Simulation summary

bare AlN(10-10), surface Al atom (bonded to 3 N, and to N of the adsorbate; 0.2 Å above the adsorbate-free surface's top heavy atom) beside the adsorbed product of the step SiH3(NiPr2) → SiH3* + NiPr2*, coverage 1.08 per nm² by r2SCAN+rVV10 (remark: the product may have lower forms) -> shortest Al-N bond distance 1.88 Å, Al-N bond length (max) 1.96 Å, surface–adsorbate Al–N bond length 1.91 Å